| Crystal | Symmetry | Case | Theory | Remark | Result |
|---|---|---|---|---|---|
| amorphous In-Zn oxide (In:Zn = 5:1) | - | In atom (bonded to 4 O; to 5 O without the defect; 2.77 Å from the defect) at an O vacancy (charge +2; the missing O was bonded to 3 In; nearest metals In at 2.3 Å, In at 2.5 Å, In at 2.8 Å, In at 3.2 Å and In at 3.2 Å) | r2SCAN | such values missed their lab check, which had only other elements; a learned potential made the glass | ¹¹⁵In NQCC (C_Q) 311 MHz; quadrupolar asymmetry 0.27 |
| the aqueous cleavage of the Si-Cl bond of Si(SiH3)3-Cl (a cluster model of silicon after a halogen's etch) by HF | - | 2 further explicit waters, etchant at 1 mol/L, associative path | ωB97M-V/SMD//B3LYP-D4 | this method missed its lab check | contribution of the gas-phase electronic energy to Δ‡G at T = 25 °C 77.9 kJ/mol; continuum solvation contribution to the Gibbs energy of activation at 25 °C -82.3 kJ/mol; ZPE correction to the activation free energy at 25 °C 9.9 kJ/mol; thermal enthalpy contribution to the Gibbs free energy of activation at 25 °C -1.9 kJ/mol; −TΔ‡S (25 °C) 54.6 kJ/mol |
| gold | Fm3̄m | Ir on Au's site at the 1/2⟨110⟩ 60° dislocation, Burgers vector 1/2⟨110⟩, line along ⟨110⟩, glide plane (111), one defect per 8.7 Å of line | PBEsol | - | distance between Ir and its closest neighboring atom at the core 2.73 Å; Loewdin partial charge of the iridium atom at the dislocation core -0.25 e; distance r from the core center, most stable site 5.8 Å; excess Voronoi volume of its most stable site in the clean dislocation core -1.2 % |
| In-Ga-O in the amorphous phase (In:Ga at. ratio 1:1) | - | O atom (bonded to 2 In and 1 Ga; 3.82 Å from the defect) at an O vacancy holding two H (charge +2; as one H on metal and a hydroxyl; the missing O was bonded to 2 In and 2 Ga; nearest metals Ga at 2.0 Å, In at 2.3 Å, Ga at 2.3 Å, In at 3.0 Å and In at 3.3 Å) | HSE06 on r2SCAN geometries | such values missed their lab check; a learned potential made the glass | nuclear quadrupole coupling constant C_Q of ¹⁷O 6.23 MHz |
| HfF₄ surface with (1̄11) orientation | - | reaction Hf(acac)2* + F* + Sn(acac)2(g) → Hf(acac)3* + SnF(acac)(g) at a top Hf atom (originally bonded to 6 F), 1.78 nm² cell | HSE06-D3(BJ)//r2SCAN+rVV10 | not checked against measurements; a state may be metastable | ligand-uptake reaction energy 0.35 eV |
| an O vacancy with added 2 H near the interface of amorphous HfO2 on amorphous SiO2 (model 2) | - | 0.3 Å into the amorphous HfO2 from interface 1 | HSE06 | one site in one model; shallow levels aren't counted; the passivant doesn't stay bonded at the defect; includes a wider rearrangement of the stack; its depth differs with its charge | lowest-formation-energy charge state with the Fermi level at the valence band edge of amorphous HfO₂ 4 e; q(EF = E_CBM), a-HfO₂ 0.00 e |
| hafnium zirconate | Pc | pair made of yttrium replacing zirconium and carbon replacing oxygen, polar orthorhombic phase, Hf and Zr in alternate (001) planes, charge +2, spin 1/2, on the O site with 2 Hf and 2 Zr at a mean 2.19 Å, about C1 symmetry, nucleus: Zr with 6 O at 2.06 to 2.19 Å and 1 C at 2.34 Å, 2.34 Å from the atom with the most spin | DD-PBE0 on HSE06 geometries | - | ⁹¹Zr nuclear quadrupole coupling constant (NQCC) 26.7 MHz; net spin within the atom's Voronoi cell 0.070 electrons |
| nickel monoaluminide | Pm3̄m | randomly placed Nb atoms on Al sites, 2.8 per 100 lattice sites, or 6% of the Al sites, begun with parallel moments, atoms at rest, averaged over directions | PBEsol + Kubo-Greenwood | - | spin-resolved residual resistivity for spin aligned with the starting magnetization 77 μΩ-cm; spin-resolved residual resistivity for spin opposite to the starting magnetization 77 μΩ-cm |
| Si(111), with one H on each top Si atom | - | etch step (*Si)SiF3 + F(g) → *Si• + SiF4(g) (F• breaking the last Si-Si back bond), 1.15 nm² cell | rev-vdW-DF2//r2SCAN+rVV10 | not checked against measurements; its electronic state is in doubt | reaction energy to the adsorbed products, referenced to the separated reactants, excluding desorption -4.03 eV; E_des(product) 0.20 eV |
| wurtzite ZnO(101̄0) fluorinated to 11.9 F/nm² | - | F atom (in ClF; bonded to Cl) of reacted ClF3 (split into ClF2 (on O and Zn) and F (on Zn)), coverage 0.75 per nm² | HSE06 ΔSCF on r2SCAN+rVV10 geometries | its lab check passed, but had no case like this; the surface is metastable, as it has a lower form; other products may be lower; less sure, as electrons probably drifted into a level that the hole pulls down | F 1s core ionization energy (relative to the vacuum level of the surface with no adsorbate, calibrated using one experimental peak) 693.10 eV |
| antipolar orthorhombic (Pbca) ZrO2 with Lu on 6.25% of the cation sites and compensating vacancies on 1.56% of the O sites | - | clamped to the polar phase's (111) plane at +2% biaxial strain, in its own lowest orientation, one quasi-random Zr30Lu2O63 cell | HSE06 on r2SCAN+rVV10 geometries | not checked against measurements | total energy relative to the ferroelectric orthorhombic (Pca2_1) film 3.6 meV per formula unit |
| rutile TiO2 | P42/mnm | Re on Ti's site, net spin 0 μB at charge +3 and 1 μB at charge +2 | DD-r2SCAN | depends on the cell's size; the host also self-traps holes; such barriers missed their lab check, and real ones can be far lower | classical barrier to hole trapping by the defect in charge state +2, from configuration-coordinate curves 0.21 eV; Marcus barrier for hole capture in charge state +2 0.22 eV |